First-principles data

1. MgTe9 in C2, temperature: 600, bands: hse06, carriers: holes, doping: 19: perturbation theory (r²SCAN) ε∞ used in AMSET 23.9
2. Tl4SrTe3 in I4/mcm, temperature: 600, bands: hse06, carriers: holes, doping: 19: perturbation theory (r²SCAN) ε∞ used in AMSET 13.5
3. orthorhombic tin monosulfide in Pnma, temperature: 300, bands: hse06, carriers: holes, doping: 19: perturbation theory (r²SCAN) ε∞ used in AMSET 12.4
4. Au3InO6 in C2/m: perturbation theory (r²SCAN) ε∞ used in AMSET 6.6